Computed values

With PBEsol+D3, we obtain for rhombohedral Li5AuCl6 in R3 (remark: doubtful: it includes the strain energy of another functional's geometry) a formation energy of -1.57 eV/atom. Calculations on InAlN2 in Cm (+0.8% biaxial strain in the (001) plane) with PBEsol yield a lowest optical phonon at the zone centre (negative if imaginary) of 91.57 cm⁻¹.